First-principles data

According to r2SCAN with HSE06 band edges, Tm_{Mg} in MgBeS2 in I-42d, tetragonal (defect formation energy minimized over growth conditions) (remark: further charges may be stable) has a defect formation energy of the +1 charge state for EF at the valence band edge of -1.35 eV, a defect formation energy of the 0 charge state for EF at the valence band edge of 2.28 eV and a defect formation energy of the -1 charge state for EF at the valence band edge of 6.76 eV.
According to r2SCAN with HSE06 band edges, La on Ca's site in Ca2Pt3O8 in R-3m (in equilibrium with the phases into which the crystal would decompose) (remark: further charges may be stable) has a defect formation energy of the +1 charge state for EF at the valence band edge of -0.66 eV and a defect formation energy of the 0 charge state for EF at the valence band edge of 1.29 eV.
According to r²SCAN, the (0001) facet of Hf3Cu4Si2 in P-62m, hexagonal (Hf3Cu-terminated, with Cu3Si2 beneath) has a work function of 4.5 eV.
At the r2SCAN+rVV10 level, Y2SiAt2 in R-3m shows an E_exfol of 15.3 meV/Å^2, an exfoliation energy of 48 meV/atom and an ionization potential of the 2D sheet of 4.54 eV.
At the r2SCAN+rVV10 with HSE06 band edges level, Sn on Te's site in Cs2TeI6 in Fm-3m (in equilibrium with the phases into which the crystal would decompose) (remark: further charges may be stable) shows a defect formation energy of the 0 charge state for EF at the valence band edge of -0.02 eV, a defect formation energy of the -1 charge state for EF at the valence band edge of 1.55 eV and a defect formation energy of the -2 charge state for EF at the valence band edge of 3.47 eV.
According to r²SCAN, the (0001) facet of Ba5Ga5Sn in P-6m2, hexagonal (Ba-terminated, with BaGa beneath and, on the other side, BaSn-terminated, with Ba beneath) has an averaged surface energy E_surf of 0.54 J/m2 and a half the trace of the mean surface stress tensor (tensile positive) of 0.6 N/m.
According to r2SCAN with HSE06 band edges, Al on Si's site in AgCuHgSiSe4 in I-4 (in the growth that favours it most) has a ΔHf (EF = E_VBM + Eg/2) of 0.54 eV.
At the r²SCAN level, the (0001) facet of Pt2Al3 in P-3m1, trigonal (Al-terminated, with Pt beneath) shows a surface energy per unit area of 1.6 J/m2.
According to r2SCAN with HSE06 band edges, H_{i} in SrHg2O2Cl2 in P2_1/c, monoclinic (remark: further charges may be stable) has a number of unpaired electrons in the +1 charge state of 0.00 and a number of unpaired electrons in the 0 charge state of 1.
According to r²SCAN, copper diphosphide in P2_1/c, monoclinic has a P–P nearest-neighbor distance of 2.20 Å and a first-neighbor distance r(Cu–P) of 2.25 Å.
At the r²SCAN level, neutral V_{O} in ordered LiTa0.125Nb0.875O3 in R3, rhombohedral (O-rich growth, Wyckoff site 9b at x = 0.02, y = 0.17, z = 0.22) shows a defect formation enthalpy ΔHf of 6.3 eV.
At the r2SCAN+rVV10 level, the (10-2) facet of C6H6CuN8O4 in P2_1/c, monoclinic (terminated by a half layer of H, with a half layer of H and CH beneath) shows a change in distance of the outermost H atoms from the slab midplane on relaxation of -0.03 Å.
According to r²SCAN, the (01-15) surface of Th3N4 in R-3m (ending in N over ThN) has a surface energy per unit area of 1.0 J/m2.
At the r2SCAN with HSE06 band edges level, Si on V's site in brannerite-type CdV2O6 in C2/m shows a zero-phonon energy for electron capture at a centre of charge 0 of 2.43 eV, a reorganisation energy λ for electron capture by a centre of charge 0 of 0.99 eV, an avg. phonon energy (e⁻ capture at q = 0) of 60 meV, a lower bound on the Huang–Rhys factor S for electron capture in charge state 0 of 16.5, a classical barrier for nonradiative electron capture in the 0 charge state of 0.52 eV and a vertical emission energy for radiative electron capture by the 0 state of 1.44 eV.
At the RPA+ on r2SCAN's orbitals level, Zr migration by the interstitial mechanism in GaN (wurtzite, charge +2) (remark: this method missed its lab check) shows a migration energy within the (0 0 1) plane of 1.58 eV.
At the r2SCAN with HSE06 band edges level, interstitial O in RbNa2BO3 in Pmmn (remark: further charges may be stable) shows a number of unpaired electrons in the 0 charge state of 0.00, a number of unpaired electrons in the -1 charge state of 1 and a number of unpaired electrons in the -2 charge state of 0.00.
According to HSE, the V_{O}-La_{Al} complex in corundum (aluminum(III) oxide) (remark: shallow levels aren't counted) has a lower limit of the stable charge-state range of -2 e.
According to r2SCAN with HSE06 band edges, Be vacancy in BeCN2 in I-42d has a zero-phonon energy for electron capture at a centre of charge -1 of 3.41 eV, a reorganisation energy λ for electron capture by a centre of charge -1 of 0.71 eV, an avg. phonon energy (e⁻ capture at q = -1) of 97 meV, a lower bound on the Huang–Rhys factor S for electron capture in charge state -1 of 7.3, a classical barrier for nonradiative electron capture in the -1 charge state of 2.59 eV and a vertical emission energy for radiative electron capture by the -1 state of 2.70 eV.
According to r2SCAN+rVV10 with HSE06 band edges, Hg on Cd's site in Mg2HgCdSe4 in I-42m (in the growth that favours it most) has a defect formation energy of the +2 charge state for EF at the valence band edge of 0.11 eV and a defect formation energy of the 0 charge state for EF at the valence band edge of 0.08 eV.
According to r²SCAN, the (112) surface of Zr2Pt2GaBi in I-42d (ending in GaBi over Pt, from the bulk band edges) has an ionization potential (IP) of 5.1 eV.
At the r2SCAN+rVV10 level, the (110) facet of ordered HgTe0.25Se0.75 in Pmn2_1, orthorhombic (HgTe-terminated, with HgSe beneath) shows a change in distance of the outermost Hg atoms from the slab midplane on relaxation of -0.66 Å and a change in distance of the outermost Te atoms from the slab midplane on relaxation of 0.26 Å.
According to PBE0, the Y_{Hf}-Al_{Si} complex in zircon-type hafnium(IV) silicate (remark: the host may rearrange around Al_Si–Y_Hf(+1)) has an ε(−/+) − Ev of 0.85 eV.
According to r2SCAN with HSE06 band edges, Cl_{O} in cristobalite-type boron orthophosphate (defect formation energy minimized over growth conditions) has a ΔHf (EF = E_VBM + Eg/2) of 2.67 eV.
At the r2SCAN+rVV10 level, diindium pentatelluride in Cc, monoclinic shows a depth of the monolayer conduction band minimum below the vacuum level of 3.88 eV, a layer thickness z_max − z_min from atomic coordinates of 4.13 Å, a center-to-center distance between adjacent layers in the bulk of 6.82 Å and a minimum interlayer atom–atom distance of 3.81 Å.
According to HSE, the (01-12) facet of YIn(BO3)2 in R-3, rhombohedral (terminated by a half layer of O, with a half layer of B2O2, a half layer of O and YIn beneath, from the bulk band edges) has an ionization potential (IP) of 8.8 eV.
At the r²SCAN level, the (110) facet of MgCu4In in F-43m, cubic (terminated by a half layer of Cu, with MgCu2In beneath) shows a surface energy per unit area of 1.4 J/m2.
At the r2SCAN with HSE06 band edges level, C_{O} in anticotunnite dilithium oxide (remark: further charges may be stable) shows a spectral width of the emission at T = 300 K (e⁻ capture, initial q = 0) of 0.73 eV.
According to HSE, Zn_{Ge} in kesterite-type Ag2ZnGeSe4 (remark: further charges may be stable) has an ε(2−/−) − Ev of 0.65 eV and an Ec − ε(2−/−) of 0.60 eV.
According to r²SCAN, the (001) facet of Sr2Cu2CoO2S2 in I4/mmm, tetragonal (terminated by a half layer of Cu, with S beneath) has a scalar surface stress ½ Tr f (positive if tensile) of -1.0 N/m.
At the r2SCAN with HSE06 band edges level, H_{i} in o-hafnium(IV) oxide in Pca2_1, orthorhombic shows an ε(−/+) − Ev of 3.90 eV and an Ec − ε(−/+) of 2.18 eV.
At the r2SCAN with HSE06 band edges level, O_{As} in SrZn2As2 in P-3m1, trigonal (defect formation energy minimized over growth conditions) shows a defect formation energy of the +1 charge state for EF at the valence band edge of 1.25 eV, a defect formation energy of the 0 charge state for EF at the valence band edge of 2.20 eV, a defect formation energy of the -1 charge state for EF at the valence band edge of 2.23 eV, a defect formation energy of the -2 charge state for EF at the valence band edge of 3.20 eV and a defect formation energy of the -3 charge state for EF at the valence band edge of 4.38 eV.
According to HSE, the V_{Ge}-Si_{Ge} complex in alpha-quartz germanium(IV) oxide (remark: Si_Ge–v_Ge(0) has rearranged away from the named sites; the host may rearrange around Si_Ge–v_Ge(0); Si_Ge–v_Ge can rearrange into a lower defect; v_Ge can rearrange into a lower defect) has a pair binding energy (energy cost of separating the pair) for (Si_{Ge}-V_{Ge})[0] from Si_{Ge}[0] + V_{Ge}[0] of 0.32 eV.